Simulation summary

crystal; symmetry; case; method; remark; result
monoclinic hafnium oxide; P21/c; Y_Hf–W_Hf, charge +1, atom: W with 7 O at 1.86 to 2.22 Å, part of the defect; HSE06 ΔSCF on r2SCAN geometries; such values missed their lab check, which had only other elements; core-level W 4f binding-energy shift (relative to W on Hf's site at charge +2) -0.28 eV
MgF2(110); -; reaction Mg(dmae)* + F* + Hdmae(g) → Mg(dmae)2* + HF(g) (dmae = 2-dimethylaminoethoxide) at a top Mg atom (originally bonded to 5 F), 1.58 nm² cell; r2SCAN+rVV10; "not checked against measurements; a state may be metastable"; reaction energy of the ligand's uptake 0.16 eV
Cr adatom on Pd(100); -; -; DFT (PBEsol); -; energy change on exchange with a surface atom -0.327 eV
hexagonal gallium nitride; -; Li_Ga–Ge_Ga, charge +1, spin 1, about C1 symmetry, nucleus: Li with 4 N at 1.92 to 2.33 Å, part of the defect, 2.33 Å from the atom with the most spin; r2SCAN on HSE06 geometries; -; "isotropic ⁷Li hyperfine coupling a -6.44 MHz; axial ⁷Li hyperfine coupling b (A∥ = a + 2b) -1.26 MHz; quadrupole coupling eQVzz/h of ⁷Li 0.34 MHz; net spin on the atom (in its Voronoi cell) 0.050 electrons"
rhombohedral perovskite lanthanum aluminate; -; P_i; r2SCAN meta-GGA; -; "Bader charge of the P atom (defect charge +5) 3.90 e; Bader charge of the P atom (defect charge +3) 2.38 e; Bader charge of the P atom (defect charge +1) 0.93 e; Bader charge of the P atom (defect charge -1) -0.40 e"
α-alumina; -; Zr_Al–Hf_Al, charge -1, spin 1/2, about C1 symmetry, nucleus: O with 3 Al at 1.83 to 2.12 Å and 1 Hf at 2.12 Å, 3.29 Å from the atom with the most spin; HSE06 hybrid DFT; -; net p spin on the atom (in its PAW sphere) 0.013 electrons
thermal ALD Mo on Mo(111), pulse sequence MoO2Cl2 → O2 → H2; -; doses: 10 Pa for 2 s then 100 Pa for 10 s then 100 Pa for 10 s, with 5 s purges; a mean-field microkinetic model on rev-vdW-DF2 (worse than guessing on published processes); "this model missed its lab check; a real surface may go on oxidising; saturation is unsure, as dense layers rebuild the surface; no growth of Mo; that may be false, as this functional puts deposition too far uphill"; net Mo growth per cycle (400 °C) 0.00 atoms/nm²
B-niobium pentoxide; C2/c; Cu_Nb; r2SCAN with HSE06 band edges; this method missed its lab check on levels; "zero phonon line (hole capture at charge -3) 2.24 eV; relaxation energy (hole capture at charge -3) 0.54 eV; mean phonon energy (hole capture at charge -3) 78 meV; lower bound on the Huang Rhys factor (hole capture at charge -3) 7.0; classical barrier to nonradiative capture (hole capture at charge -3) 1.33 eV; emission width at 300 K (hole capture at charge -3) 0.51 eV"
diamond(100)-(2×1), with one H on each dimer atom, after adsorbing 7.9 O per nm²; -; 1.01 nm² surface cell; RPBE//r2SCAN+rVV10; r2SCAN+rVV10 missed its lab check on level shifts; shift of the vacuum level from the unmodified surface (against the potential deep in the slab) 0.93 eV
bare Al(111); -; ordered monolayer of the alkyne C6H10 (R-C≡CH → RCC* + ½ H2, R = butyl), 4.84 molecules per nm², 1 per cell; optB88-vdW on rev-vdW-DF2 geometries; "not checked against measurements; a thicker slab binds a little more weakly"; reaction energy per molecule (from the uncoated surface and the gas, negative if favourable) -0.94 eV
a-InGaZnO (In:Ga:Zn = 1:3:6); -; "Ga atom (bonded to 4 O; 3.46 Å from the defect) at an O vacancy (charge +2; the missing O was bonded to 1 Ga and 3 Zn; nearest metals Ga at 2.0 Å, Zn at 2.1 Å, Zn at 2.7 Å, Zn at 2.8 Å and Ga at 3.4 Å)"; LAK on r2SCAN geometries; "such values missed their lab check; a learned potential made the glass"; quadrupole coupling C_Q of ⁷¹Ga 18.8 MHz
bare Ir(111); -; "band of the bend of CH bonded to two C, Ir and Ru (mixed with the C-C stretch of CH bonded to two C and Ru; wag of CH2 bonded to C and Ir; the highest in wavenumber of 3 such; one mode per cell) at the reacting site after the step Ru(EtCp)2 → C14H17Ru* + H* (Ru(EtCp)2 dissociates at a C-H bond of an ethyl's CH3), 1.0 nm² cell"; rev-vdW-DF2; "such values missed their lab check in r2SCAN+rVV10; the product may have lower forms"; harmonic wavenumber 1136 cm-1